DFT results

With HSE06, we obtain for a missing silicon atom next to a sulfur substitutional on carbon in 4H-silicon carbide (4H polytype, charge -1, spin 1/2, on the hexagonal site of C and the quasi-cubic site of Si, about C1 symmetry, nucleus: Si with 4 C at 1.84 to 1.89 Å, 1.84 Å from the atom with the most spin) (remark: the isotropic part lacks core polarization) an isotropic part of the ²⁹Si hyperfine tensor of 33.7 MHz and an anisotropic ²⁹Si hyperfine constant b (A∥ = a + 2b) of 0.85 MHz.